[GGA-PBEsol] ordered Zr0.5Hf0.5V2 (space group F-43m), on the lattice of ZrV4W (remark: doubtful: the average over energy may be far from the value at the Fermi level itself, and can even change the other way): electronic DOS in a window of about ±0.2 eV centered on the Fermi energy = 1.653 states/eV per atom
[HSE] Ge3Si5 (space group R3m), +0.8% uniaxial strain along [0001]: theoretical VBM–CBM gap = 0.97 eV
[HISS] ordered GaSb0.2As0.8 (space group I-4): lowest ω_opt(Γ) (< 0 if imaginary) = 92.31 1/cm
[LC-ωPBE] In6NP2As3 (space group P3m1), -1% biaxial strain in the (0001) plane: mean atomic volume = 23.6 Å3/atom
[PET-MAD-S 1.6 (machine-learned potential)] ordered Ta0.5Nb0.5Sb (space group Pmm2): lowest ω_opt(Γ) (< 0 if imaginary) = 42.61 1/cm
[MACE-MPA-0 (machine-learned potential)] YZr2Al6 (space group P6/mmm): bulk modulus B_0 = 95 GPa
[r²SCAN] InAl3SbAs3 (space group P3m1): reciprocal of the direction-averaged inverse hole effective mass = 0.247 m0
[r²SCAN] Ag2GeTe2S (space group Cmc2_1): ω_max(Γ) of the simulation cell = 313.7 1/cm, formation energy referenced to the Cmc21 phases of Ag2GeS3 and Ag2GeTe3 = 33.3 meV per atom